Calculations on a free-standing (101) film of 6 cation layers cut from rutile (P42/mnm) GeO2 (2×1 cell, with 2 × (O replaced by NH) on each face per 46 Å² cell) with r2SCAN+rVV10 (remark: not checked against measurements) yield an effective coordination number in cation layer 1 (counted from the surface, mean of both faces) of 4.2, an effective coordination number in cation layer 2 (counted from the surface, mean of both faces) of 5.9 and an effective coordination number in cation layer 3 (counted from the surface, mean of both faces) of 6.0. With r2SCAN+rVV10, we obtain for a substrate-free film of 6 cation layers cut parallel to (0001) from a wurtzite-type ZnO crystal (P63mc) (2×2 surface unit cell, area 36 Å², 1 F⁻ added to the positively charged face and an equal number of H⁺ to the negatively charged face) (remark: not checked against measurements) an effective coordination number in cation layer 1 (counted from the polarization's positive face) of 3.5, an effective coordination number in cation layer 2 (counted from the polarization's positive face) of 3.8, an effective coordination number in cation layer 3 (counted from the polarization's positive face) of 3.8, an effective coordination number in cation layer 4 (counted from the polarization's positive face) of 3.8, an effective coordination number in cation layer 5 (counted from the polarization's positive face) of 3.8 and an effective coordination number in cation layer 6 (counted from the polarization's positive face) of 3.7. Calculations on a free-standing β-Ga2O3 (010) slab (C2/m phase) with 10 cation layers (indexed using lattice parameters 12.2, 3.0 and 5.8 Å, applied biaxial strain of -2%, nothing adsorbed) with r2SCAN+rVV10 (remark: not checked against measurements) yield an effective coordination number in cation layer 1 (counted from the surface, mean of both faces) of 4.3.